First-principles data

crystal & space group & theory & calculated minimum direct band gap [eV] & calculated band gap with SOC [eV] & density ρ [g/cm^3] & energy above the lowest-energy combination of other phases [meV per atom] \\
\hline
FrKAu$_{2}$Cl$_{6}$ & No. 119 & HSEsol & 1.50 & 1.42 & 4.89 & 21 \\